Computed values

r²SCAN+rVV10 gives Ba2Ag4Se5 in C2/m an elastic shear modulus of 15 GPa and an elastic modulus of 40 GPa. RPBE gives a (11-20) slab of TiMnNi4Cu3Al5 in R3m a non-dissociative NH3 adsorption energy with the RPBE functional of -1.02 eV. r2SCAN meta-GGA gives ScAl3C3 in R3m an elastic shear modulus of 136 GPa and an elastic modulus of 323 GPa. DFT (PBEsol) predicts that Fe8Co16Sn7B in Fm-3m has a volume per atom of 12.4 Å3/atom.